Calculated properties

formula	symmetry	case	functional	remark	result	observed
WTe₂	R3m	-	DFT-HSE06	-	theoretical minimum direct energy gap 1.46 eV; theoretical SOC-corrected band gap 0.96 eV	WTe2 (1T'): band gap = 0.06 eV (monolayer, film, epitaxial, approximate, spin-orbit gap, STS and ARPES)
MgGa₂GeN₄	I4̄2m	-	DFT-r2SCAN	-	rigidity modulus 101 GPa; elastic modulus (E) 254 GPa	-
Bi₂SiO₄	Ccce	-	r2SCAN+rVV10	-	cell volume per atom 16 Å³ per atom	-
KTa₇V₂C₉	P4/mmm	-	DFT-r2SCAN	-	cell volume per atom 12 Å³ per atom	-
tetragonal TlInSe₂	I4/mcm	-	r2SCAN+rVV10	-	formation energy per atom -0.7 eV/atom	-
CsC8Te	P-1	-	DFT-r2SCAN	-	formation energy per atom -0.2 eV/atom	-
La5Sc3Ti3O18	P-1	-	DFT-r2SCAN	-	magnetic moment 0.0 Bohr magnetons per atom	-
Al₃TeSeS	P1	-	HSEsol	-	theoretical bandgap 2.1 eV	-
PbZn₂O₄	P4₁22	-	r2SCAN+U	-	magnetic moment 0.0 Bohr magnetons per atom	-
RhTaO₄	P2	-	derived from HSE06, and from the study of doping limits (r2SCAN, against HSE06's band edges)	-	energy span from the hole-doping limit to the electron-doping limit 0.38 eV	-
Zr3Au4Sn4	Immm	-	DFT-r2SCAN	the magnetic order is undecided	largest atomic magnetic moment 0.11 μB; spontaneous magnetization 0.02 T; spin polarization ratio at the Fermi energy (absolute value) 23 %; FM stabilisation energy against the most favourable competing order 0.0 meV per magnetic atom	-
CuSe	F4̄3m	(211) face, slab: large	DFT-r2SCAN	-	ΔE_ads(COOH) at the r²SCAN level -0.58 eV	-
Hf₂SiAs₃	P4̄m2	(001) face, slab: large	RPBE	-	RPBE adsorption energy of H -0.30 eV; RPBE adsorption energy of S -0.23 eV; RPBE adsorption energy of H relative to that of S -0.07 eV	-
LaCdON	R3̄m	-	DFT-r2SCAN	-	formation energy per atom -1.6 eV/atom	-
LiNdS2	R-3m	-	DD-RSH-CAM	4f levels left out	theoretical bandgap 3.0 eV	-
CoRhAs	Pnma	-	DFT-r2SCAN	-	largest atomic magnetic moment 0.85 μB; spontaneous magnetization 0.25 T; spin polarization ratio at the Fermi energy (absolute value) 48 %; FM stabilisation energy against the most favourable competing order 7 meV per magnetic atom	-
Ba2TeS	R-3m	-	r2SCAN+rVV10	-	B0 38 GPa	-
Y₇Cu₁₆TiO₃₂	P1	-	r2SCAN+U	-	B0 175 GPa	-
Mg2V5B12	R-3m	-	DFT-PBEsol	-	cell volume per atom 9 Å³ per atom	-
ramsdellite MnO₂	Pnma	(100) face	the study of adsorption in HSE06 (starting from r2SCAN's structures)	-	ΔE_ads(H₂O) at the HSE06 level -0.96 eV; ΔE_ads(NH₃) at the HSE06 level -1.35 eV; ΔEad(H₂O) − ΔEad(NH₃) from hybrid DFT (HSE06) 0.39 eV	-
LiZnSnSbO₆	R3	-	r2SCAN+rVV10	-	splitting between the lowest and next conduction bands at the conduction band minimum 3.62 eV; minimum splitting between the top two valence bands near the VBM 0.13 eV; effective hole mass mh* along the direction of smallest mass 1.72 m_0; mh* along the heaviest direction 5.34 m_0; splitting between the spin-up and spin-down valence band maxima 0.00 eV; splitting between the top two valence bands at the VBM 0.34 eV	-
TiWB₃	Cmcm	(101) face	DFT-r2SCAN	-	surface energy 2.9 J m⁻²	-
Ca₂YHf₃Sb₆	C2/m	-	DFT-r2SCAN	-	calculated density 7.23 g/cc; energy relative to competing phases 19 meV per atom; cohesive energy 4.48 eV/atom; DOS at the Fermi level 0.25 per eV per atom	-
LiThB₄C₄	P4/mnc	-	DFT-r2SCAN	-	cell volume per atom 10 Å³ per atom	-
Fe2(SeO3)2(SeO4)	P-1	-	r2SCAN+U	-	cell volume per atom 14 Å³ per atom	-
Ac2Mo3S12	C2/c	-	DFT-r2SCAN	-	calculated density 4.02 g/cc; energy relative to competing phases 277 meV per atom; cohesive energy 4.50 eV/atom	-
CaGaAlSi	Cmcm	-	DFT-r2SCAN	-	magnetic moment 0.0 Bohr magnetons per atom	-
BaGa₄O₇	P312	-	DFT-r2SCAN	-	energy relative to competing phases 7 meV per atom	-
Tl₂WO₄	C2/m	-	r2SCAN+rVV10	-	cell volume per atom 19 Å³ per atom	-
FeCoSi₄	P4/mmm	-	DFT-r2SCAN	-	cell volume per atom 13 Å³ per atom	-
LiSbO₃	R3̄	(0001) face, against: InP	band alignment (HSE06, as a correction to r2SCAN+rVV10)	-	conduction-band discontinuity with respect to InP (HSE06 hybrid functional, lowest-energy surface) 0.94 eV; HSE06 hole injection barrier from InP at the lowest-energy surface 2.52 eV; HSE06 limiting barrier height for carriers from InP 0.94 eV	-
U₂Zr₇C₅N₄	Immm	-	DFT-r2SCAN	-	calculated density 8.64 g/cc; energy relative to competing phases 47 meV per atom; cohesive energy 7.32 eV/atom; DOS at the Fermi level 0.40 per eV per atom	-